r2SCAN+rVV10 predicts that a short-circuited capacitor of (100)-oriented tetragonal Hf<sub>0.5</sub>Zr<sub>0.5</sub>O<sub>2</sub> (space group P42/nmc) with (110)-oriented iridium electrodes (8 cation planes thick, ordered alloy, clamped to the polar phase's lattice, pseudocubic indices, fourfold axis in the plane along the polar phase's long axis, fcc Ir strained to fit the film, abrupt single-domain model, at the narrower of its two interfaces) (remark: not checked against measurements; the film reconstructed here) has an areal density of O(film)–Ir(electrode) contacts of 7.6 per nm², a minimum distance between O in the film and Ir in the electrode of 2.00 Å, an interatomic distance averaged over O(film)···Ir(electrode) contacts of 2.03 Å, an areal density of Zr(film)–Ir(electrode) contacts of 8.8 per nm², a minimum distance between Zr in the film and Ir in the electrode of 2.72 Å and an interatomic distance averaged over Zr(film)···Ir(electrode) contacts of 3.22 Å.